Computed values

Within r2SCAN+U+rVV10 and HSE06, 6H-RbMnCl₃ (remark: has imaginary modes) is found to have an ωLO,max of 310 cm⁻¹.